compound & case & theory & remark & E$_{B}$ − ⟨E$_{B}$⟩ for O 1s (average taken inside the amorphous SiO$_{2}$) [eV] \\
\hline
SiO$_{2}$ layer on the (001) surface of silicon & O atom (bonded to 2 Si at 1.61 to 1.63 Å with an angle of 137°; 0.3 Å into the Si from the interface) in a stack & HSE06 ΔSCF & atoms' shifts narrowly missed their lab check; one small model of the interface; includes this model's interface dipole & -0.99 \\